- HgCd2SSe2 (space group P3m1, no. 156): DFT-LDA atomic volume 26 Å³ per atom